According to HSE06 hybrid DFT, MnIrCoGe (F-43m) has a net magnetization of 1.29 μ_B/atom.
According to PET-OMat-S (machine-learned potential), BaAu2Bi2 (P21/m) has a mean atomic volume of 29.8 Å³/atom.
At the mTASK level, Be2BO3H (R-3c) shows a reciprocal of the direction-averaged inverse hole effective mass of 1.696 m₀.
According to MACE-MPA-0 (machine-learned potential), In5GaP5Sb (Pmm2) (remark: without LO-TO splitting) has a top zone-centre optical mode of 318 cm⁻¹.